Computed values

ZrBr4 → AlI3 → H2 thermal ALD cycle for ZrAl3 on Al-terminated D0₂₃-ZrAl3(110), doses: 10 Pa for 2 s then 100 Pa for 10 s then 100 Pa for 10 s, with 5 s purges by a mean-field microkinetic model on optB88-vdW//rev-vdW-DF2 (worse than guessing on published processes) (remark: this model missed its lab check; saturation is unsure, as dense layers rebuild the surface; etching; that may be false, as this functional puts deposition too far uphill) => net growth per cycle (GPC) of Al at 300 °C -5.6 atoms/nm², net growth per cycle (GPC) of Zr at 300 °C -1.9 atoms/nm²
V_O with added S near the a-SiO2/a-InGaZnO4 interface, 5.6 Å into the amorphous SiO2 from interface 1 by HSE06 (remark: one site in one model; includes a wider rearrangement of the stack; this method missed its lab check) => ε(+2/+1) − E_VBM, a-InGaZnO4 1.16 eV
amorphous In-Ga oxide (In:Ga = 1:1), O atom (neighbours Ga at 2.01 Å (which has 4 O), In at 2.17 Å (5 O), In at 2.19 Å (6 O), In at 2.22 Å (5 O); 1.63 Å from the defect) at an O vacancy (charge +2; the missing O was bonded to 4 In; nearest metals In at 2.1 Å, In at 2.2 Å, In at 2.2 Å, In at 2.2 Å and Ga at 3.4 Å) by r²SCAN with a full core hole (remark: such values missed their lab check; a learned potential made the glass) => O K-edge XAS onset shift vs. the same atom in the defect-free structure 0.15 eV, shift of the intensity-weighted mean energy of the O K-edge absorption vs. the same atom with the defect absent -0.24 eV
self-trapped holes (a peroxide at charge +2) in amorphous Ga-Zn oxide (Ga:Zn = 1:2), on atoms within a few Å of an O site at the top of the valence band, originally bonded to Zn at 1.94 Å, Zn at 1.95 Å, Zn at 1.99 Å, Zn at 2.04 Å by HSE06 (remark: a learned potential made the glass; not checked against measurements, and a related check on crystals missed; a single hole may be bound too weakly; one site in one model) => effective U of the defect -0.38 eV
amorphous indium-zinc oxide (1:2 In:Zn), Zn atom (bonded to 4 O; 3.92 Å from the defect) at an O vacancy holding two H (charge 0; as two H on metals; the missing O was bonded to 2 In and 1 Zn; nearest metals Zn at 1.8 Å, In at 1.9 Å, In at 2.4 Å, In at 3.1 Å and Zn at 3.6 Å) by HSE06 on r²SCAN geometries (remark: such values missed their lab check; a learned potential made the glass) => ⁶⁷Zn NQCC (C_Q) 19.9 MHz
decomposition of adsorbed cyclic CCHCHCHCH into adsorbed cyclic CCCHCHCH plus adsorbed H on θ-CuAl2(101) with Al/Cu termination by harmonic transition-state theory on r²SCAN+rVV10//rev-vdW-DF2 (remark: the same calculation in rev-vdW-DF2 missed its lab check on barriers) => log10 of the forward rate constant in s⁻¹ at 200 °C 0.2, log10 of the forward rate constant in s⁻¹ at 300 °C 2.4, log10 of the forward rate constant in s⁻¹ at 400 °C 4.0, base-10 logarithm of the per-site reverse rate constant in s⁻¹ at 300 °C and unit coverages 2.1
O_i in a-InGaZnO4 (quench rate 3 K/ps), at a site where it rests at charge 0 as a peroxide ion, with O bonded to In at 2.19 Å, In at 2.22 Å, Zn at 2.26 Å, and O bonded to Ga at 2.10 Å, Zn at 2.11 Å, Fermi level at the conduction band minimum, against ½O2 by HSE06 (remark: a learned potential made the glass; not checked against measurements, and a related check on crystals missed; a single hole may be bound too weakly; one site in one model) => formation energy in charge state -1 -0.01 eV
amorphous multicomponent oxide with In, Ga and Zn cations in a mole ratio of 5:1:3, O atom (bonded to 1 In and 3 Zn; 3.05 Å from the defect) at an O vacancy holding one H (charge -1; as H on metal; the missing O was bonded to 2 In, 1 Ga and 1 Zn; nearest metals Ga at 1.8 Å, In at 2.1 Å, In at 2.2 Å, Zn at 2.2 Å and In at 3.5 Å) by HSE06 on r²SCAN geometries (remark: such values missed their lab check; a learned potential made the glass; it may ionize in a larger cell; metals trap two of the electrons, and in HSE06 such forms are almost never as stable as charge +1; the sign means little, as η is near 1) => oxygen-17 quadrupolar coupling C_Q 2.23 MHz
the reaction AlH(Cp)* → Al(Cp)* + H* on Al-terminated Ni2Al3(10-11) by harmonic transition-state theory on r²SCAN+rVV10//rev-vdW-DF2 (remark: the same calculation in rev-vdW-DF2 missed its lab check on barriers) => log10 of the forward rate constant in s⁻¹ at 200 °C 10.0, log10 of the forward rate constant in s⁻¹ at 300 °C 10.8, log10 of the forward rate constant in s⁻¹ at 400 °C 11.4, base-10 logarithm of the per-site reverse rate constant in s⁻¹ at 300 °C and unit coverages 9.3
ordered Mg0.25Zn0.75Se in P-43m, No. 215, Bi at the Zn position, an ordered alloy by DD-RSH-CAM (remark: a lower state may be missing) => zero-phonon transition energy for hole capture by the q = 0 defect 2.53 eV, relaxation energy for hole capture in charge state 0 0.81 eV, average phonon energy for hole capture in charge state 0 16 meV, lower bound on the electron–phonon coupling strength (Huang–Rhys S) for hole capture at defect charge 0 51.6, classical NMP hole-capture barrier (initial charge state 0) 0.91 eV, luminescence band maximum for radiative capture of a hole by the defect with charge 0 1.72 eV
8-formula-unit perovskite BaTiO3 cell containing 1 Mg in place of Ti and 1 vacant O site, lowest arrangement found, stress-free, space group Cm, pseudocubic axes a ≤ b ≤ c by PBEsol (remark: not checked against measurements; the cell is polar, so this may be a frozen ferroelectric's response; includes local shifts around the defects) => polarization estimated from nominal ionic charges 13.1 μC/cm2
β-phase Si3N4 (10-10) surface functionalized with NH2 at 4.5 groups/nm² and NH at 4.5 groups/nm², etch step (*N)Si(OH)3 + H2O(g) → *NH + Si(OH)4(g) (H2O breaking the last Si-N back bond; once the site has reacted with 2 H2O; the site also has a dative bond to *NH2), 1.32 nm² cell by HSE06-D3(BJ)//r²SCAN+rVV10 with a CCSD(T) cluster correction (remark: not checked against measurements) => energy of adsorption before reaction (negative = favourable) -0.68 eV, ΔE_rxn with reactants and products at infinite separation -0.14 eV, reaction energy before product desorption (relative to isolated reactants) -1.55 eV, desorption energy E_des of the volatile product 1.41 eV